Calculations on Co_6/CH3–Si(111) (one CH3 on each top-layer Si atom) (lowest flat-lying form) with r2SCAN+rVV10 (remark: may include a change of the surface itself; an atom lies within the surface; the lowest form lies wholly beneath the top layer; the flat form isn't level) yield a smallest Co-Co separation within the cluster of 2.54 Å, a d_min to surface Si of 2.18 Å, a total Hirshfeld spin moment of the cluster of 2.5 μB and an energy to detach the cluster from the support with its shape held frozen (positive if bound) of 15.76 eV.